| Formula | Symmetry | System | Theory | Result |
|---|---|---|---|---|
| MoCo2 | Fd-3m | +2.4% biaxial strain in the (001) plane, other dimensions held | PET-OMat-S (machine-learned potential) | strain-induced change in total energy 19.41 meV/atom; avg. in-plane stress (+ = tension) 10.40 GPa |
| Rb3Cl2Br | P-6m2 | -2.4% uniaxial strain along [0001] | DFT-PBE | average volume per atom 38.9 Å³ per atom |
| Ta2Re2SeTe7 | P3m1 | at 4.5 GPa | DFT-r2SCAN | near-Fermi-level density of states (DOS, window half-width ≈ 0.4 eV) 0.675 states/eV per atom |
| In4GaAl2P7 | R3m | - | DFT-PBE | average volume per atom 24.4 Å³ per atom |